Simulation summary

rhombohedral Rb5CuBiAs [R3m] by SevenNet-l3i5 (machine-learned potential) -> elastic stiffness coefficient c44 0.94 GPa, Hill-averaged Poisson ratio 0.424, polycrystalline longitudinal sound velocity 2.060 km/s, speed of sound (shear waves, polycrystal) 0.747 km/s, θD from the mean sound velocity 73.98 K
tetragonal Cs2Cd2PBi [P4mm] by PET-OMAD-S (machine-learned potential) -> elastic stiffness coefficient c44 10.79 GPa, Hill-averaged Poisson ratio 0.226, polycrystalline longitudinal sound velocity 2.380 km/s, speed of sound (shear waves, polycrystal) 1.417 km/s, θD from the mean sound velocity 146.2 K
cubic LiAg3 [Pm-3m], at the lattice parameters of PtAg3 by r2SCAN -> elastic stiffness coefficient c44 37.69 GPa, Hill-averaged Poisson ratio 0.345, polycrystalline longitudinal sound velocity 3.620 km/s, speed of sound (shear waves, polycrystal) 1.762 km/s, θD from the mean sound velocity 230.6 K
YInCO [R-3m] by SevenNet-0 (machine-learned potential) -> elastic stiffness coefficient c44 25.51 GPa, Hill-averaged Poisson ratio 0.330, polycrystalline longitudinal sound velocity 5.452 km/s, speed of sound (shear waves, polycrystal) 2.748 km/s, θD from the mean sound velocity 364.0 K
ZrCu2Pb [P63/mmc] by MACE-MPA-0 (machine-learned potential) -> elastic stiffness coefficient c44 37.77 GPa, Hill-averaged Poisson ratio 0.413
tetragonal YTeSe2O [P4/nmm] by MACE-MPA-0 (machine-learned potential) -> elastic stiffness coefficient c44 15.70 GPa, Hill-averaged Poisson ratio 0.301, polycrystalline longitudinal sound velocity 3.824 km/s, speed of sound (shear waves, polycrystal) 2.040 km/s, θD from the mean sound velocity 238.6 K
trigonal Rh2In2Sn [P-3m1] by PET-OMAD-S (machine-learned potential) -> elastic stiffness coefficient c44 48.41 GPa, Hill-averaged Poisson ratio 0.326, polycrystalline longitudinal sound velocity 4.408 km/s, speed of sound (shear waves, polycrystal) 2.238 km/s, θD from the mean sound velocity 280.4 K
cubic LiTiCoSn [F-43m] by PBEsol -> elastic stiffness coefficient c44 86.24 GPa, Hill-averaged Poisson ratio 0.258, polycrystalline longitudinal sound velocity 5.801 km/s, speed of sound (shear waves, polycrystal) 3.312 km/s, θD from the mean sound velocity 457.9 K
hexagonal Nb4MgC2As [P-6m2] by PET-OMAD-S (machine-learned potential) -> elastic stiffness coefficient c44 85.85 GPa, Hill-averaged Poisson ratio 0.247, polycrystalline longitudinal sound velocity 5.987 km/s, speed of sound (shear waves, polycrystal) 3.469 km/s, θD from the mean sound velocity 465.8 K
tetragonal TaIr2Al3 [P4/mmm] by PET-OMat-S (machine-learned potential) -> elastic stiffness coefficient c44 121.8 GPa, Hill-averaged Poisson ratio 0.275, polycrystalline longitudinal sound velocity 5.246 km/s, speed of sound (shear waves, polycrystal) 2.922 km/s, θD from the mean sound velocity 394.9 K
tetragonal Sc2Cu11AuIn2 [I4/mmm] by PET-OMat-S (machine-learned potential) -> elastic stiffness coefficient c44 58.32 GPa, Hill-averaged Poisson ratio 0.360, polycrystalline longitudinal sound velocity 4.231 km/s, speed of sound (shear waves, polycrystal) 1.979 km/s, θD from the mean sound velocity 271.1 K
tetragonal calcium metatantalate [P4/mmm], at the lattice parameters of SrTa2O6 by MACE-MPA-0 (machine-learned potential) -> elastic stiffness coefficient c44 58.13 GPa, Hill-averaged Poisson ratio 0.291, polycrystalline longitudinal sound velocity 6.684 km/s, speed of sound (shear waves, polycrystal) 3.630 km/s, θD from the mean sound velocity 499.1 K
tetragonal Lu3Rh2Pt [P4/mmm] by PET-OMAD-S (machine-learned potential) -> elastic stiffness coefficient c44 44.69 GPa, Hill-averaged Poisson ratio 0.384, polycrystalline longitudinal sound velocity 3.502 km/s, speed of sound (shear waves, polycrystal) 1.520 km/s, θD from the mean sound velocity 193.2 K
rhombohedral FeCo2Ni2 [R3m] by MEAM (force field) -> elastic stiffness coefficient c44 72.43 GPa, Hill-averaged Poisson ratio 0.325, polycrystalline longitudinal sound velocity 6.078 km/s, speed of sound (shear waves, polycrystal) 3.097 km/s, θD from the mean sound velocity 462.1 K
trigonal HfWNbC3 [P3m1] by MACE-MPA-0 (machine-learned potential) -> elastic stiffness coefficient c44 207.2 GPa, Hill-averaged Poisson ratio 0.281, polycrystalline longitudinal sound velocity 6.847 km/s, speed of sound (shear waves, polycrystal) 3.782 km/s, θD from the mean sound velocity 558.5 K
tetragonal MgTaRh2 [P4/mmm] by PBEsol+SOC (remark: doubtful: it relaxed to a cell whose proportions differ from the given one's by over 8%) -> elastic stiffness coefficient c44 71.29 GPa
trigonal ordered Cs0.5Li0.5In2Bi [P3m1] by MACE-MPA-0 (machine-learned potential) -> elastic stiffness coefficient c44 4.69 GPa, Hill-averaged Poisson ratio 0.392, polycrystalline longitudinal sound velocity 1.814 km/s, speed of sound (shear waves, polycrystal) 0.764 km/s, θD from the mean sound velocity 78.97 K
tetragonal AgCa2AlTe4 [I-42m] by MACE-MPA-0 (machine-learned potential) -> elastic stiffness coefficient c44 7.89 GPa, Hill-averaged Poisson ratio 0.401, polycrystalline longitudinal sound velocity 3.248 km/s, speed of sound (shear waves, polycrystal) 1.322 km/s, θD from the mean sound velocity 132.2 K
tetragonal ordered Cd0.2Hg0.8S [I-4] by PBEsol -> elastic stiffness coefficient c44 24.59 GPa, Hill-averaged Poisson ratio 0.378, polycrystalline longitudinal sound velocity 3.411 km/s, speed of sound (shear waves, polycrystal) 1.511 km/s, θD from the mean sound velocity 172.7 K
Co2BiCu2In [P3m1] by PET-OMat-S (machine-learned potential) -> elastic stiffness coefficient c44 23.41 GPa, Hill-averaged Poisson ratio 0.397, polycrystalline longitudinal sound velocity 3.227 km/s, speed of sound (shear waves, polycrystal) 1.331 km/s, θD from the mean sound velocity 178.6 K
trigonal Ta2NbSiC4 [P3m1] by PET-OMat-S (machine-learned potential) -> elastic stiffness coefficient c44 42.66 GPa, Hill-averaged Poisson ratio 0.357, polycrystalline longitudinal sound velocity 5.772 km/s, speed of sound (shear waves, polycrystal) 2.720 km/s, θD from the mean sound velocity 383.8 K
rhombohedral Na2HgMnCl6 [R3] by PET-OMat-S (machine-learned potential) -> elastic stiffness coefficient c44 6.09 GPa, Hill-averaged Poisson ratio 0.401, polycrystalline longitudinal sound velocity 3.368 km/s, speed of sound (shear waves, polycrystal) 1.372 km/s, θD from the mean sound velocity 158.6 K
Ca2LaTaO6 [R-3] by SevenNet-l3i5 (machine-learned potential) -> elastic stiffness coefficient c44 55.09 GPa, Hill-averaged Poisson ratio 0.291, polycrystalline longitudinal sound velocity 5.945 km/s, speed of sound (shear waves, polycrystal) 3.228 km/s, θD from the mean sound velocity 436.8 K
rhombohedral CuSc4MnSe8 [R3m] by PET-OMat-S (machine-learned potential) -> elastic stiffness coefficient c44 11.88 GPa, Hill-averaged Poisson ratio 0.383, polycrystalline longitudinal sound velocity 4.161 km/s, speed of sound (shear waves, polycrystal) 1.810 km/s, θD from the mean sound velocity 210.7 K
rhombohedral ordered LiCdP0.5Sb0.5 [R3m] by BEEF-vdW -> elastic stiffness coefficient c44 21.86 GPa, Hill-averaged Poisson ratio 0.271, polycrystalline longitudinal sound velocity 3.888 km/s, speed of sound (shear waves, polycrystal) 2.180 km/s, θD from the mean sound velocity 255.2 K
Y2Sc2O [P4/mmm] by MACE-MPA-0 (machine-learned potential) -> elastic stiffness coefficient c44 66.59 GPa, Hill-averaged Poisson ratio 0.240, polycrystalline longitudinal sound velocity 5.648 km/s, speed of sound (shear waves, polycrystal) 3.302 km/s, θD from the mean sound velocity 389.7 K
trigonal KCrS2O8 [P-3] by MACE-MPA-0 (machine-learned potential) -> elastic stiffness coefficient c44 18.09 GPa, Hill-averaged Poisson ratio 0.199, polycrystalline longitudinal sound velocity 5.010 km/s, speed of sound (shear waves, polycrystal) 3.071 km/s, θD from the mean sound velocity 416.0 K
tetragonal strontium thioaluminate [I422] by PET-MAD-S 1.6 (machine-learned potential) -> elastic stiffness coefficient c44 26.50 GPa, Hill-averaged Poisson ratio 0.237, polycrystalline longitudinal sound velocity 5.256 km/s, speed of sound (shear waves, polycrystal) 3.084 km/s, θD from the mean sound velocity 354.8 K
rhombohedral LaCr2AlO6 [R3] by MACE-MPA-0+D3(BJ) (machine-learned potential) (remark: not the ground state) -> elastic stiffness coefficient c44 71.53 GPa, Hill-averaged Poisson ratio 0.319, polycrystalline longitudinal sound velocity 7.402 km/s, speed of sound (shear waves, polycrystal) 3.818 km/s, θD from the mean sound velocity 571.9 K
BaLaTi2N5 [P4/mmm] by SevenNet-l3i5 (machine-learned potential) -> elastic stiffness coefficient c44 61.90 GPa, Hill-averaged Poisson ratio 0.314, polycrystalline longitudinal sound velocity 6.499 km/s, speed of sound (shear waves, polycrystal) 3.385 km/s, θD from the mean sound velocity 463.2 K
hexagonal NaInBiH [P6_3mc] by PET-MAD-S 1.6 (machine-learned potential) -> elastic stiffness coefficient c44 10.95 GPa, Hill-averaged Poisson ratio 0.265, polycrystalline longitudinal sound velocity 2.794 km/s, speed of sound (shear waves, polycrystal) 1.580 km/s, θD from the mean sound velocity 177.0 K
trigonal Co2BiO6 [P-31m] by PET-OMat-S (machine-learned potential) -> elastic stiffness coefficient c44 80.86 GPa, Hill-averaged Poisson ratio 0.255, polycrystalline longitudinal sound velocity 5.542 km/s, speed of sound (shear waves, polycrystal) 3.179 km/s, θD from the mean sound velocity 474.1 K